First-principles data

Crystal & System & Theory & Remark & Result \\
\hline
reaction Ir(MeCp)(cod)* → Ir(cyclo[CCH2CH2CHCHCH2CH2CH])(MeCp)* + H* on Ir(211) precovered with 7.7 O per nm² & 1.82 nm² cell, cod: 1,5-cyclooctadiene & harmonic transition-state theory on rev-vdW-DF2 & this method missed its lab check on clean surfaces' barriers; an adsorbed state may be short-lived; may be too fast, as any rise to the separated fragments isn't counted & log10 of the forward rate constant in s⁻¹ (200 °C) -9.9; log10 of the forward rate constant in s⁻¹ (300 °C) -6.6; log10 of the forward rate constant in s⁻¹ (400 °C) -4.2 \\
reaction Ru(CH2CHCHCH2)(PhEt)* → Ru(PhEt)* + CH2CHCHCH2* on Ru(0001) precovered with 1.3 PhEt per nm² & 1.59 nm² cell, PhEt: ethylbenzene & harmonic transition-state theory on optB88-vdW//rev-vdW-DF2 & the same calculation in rev-vdW-DF2 missed its lab check on clean surfaces' barriers; an adsorbate's ring lies on the surface, and has nearly left its metal; the barrier may be far too high, as the path may not begin at the reactant's lowest pose; DFT didn't follow the whole path; may be too fast, as any rise to the separated fragments isn't counted & log10 of the forward rate constant in s⁻¹ (200 °C) 7.5; log10 of the forward rate constant in s⁻¹ (300 °C) 8.3; log10 of the forward rate constant in s⁻¹ (400 °C) 8.9 \\
CCCHO* dissociation to CHCC* + O* at the (100) surface of rhodium & - & harmonic transition-state theory on r2SCAN+rVV10//rev-vdW-DF2 & the same calculation in rev-vdW-DF2 missed its lab check on barriers & log10 of the forward rate constant in s⁻¹ (200 °C) -0.9; log10 of the forward rate constant in s⁻¹ (300 °C) 1.6; log10 of the forward rate constant in s⁻¹ (400 °C) 3.3; log10 of the backward rate constant in s⁻¹ (300 °C, per site at unit coverages) 4.0 \\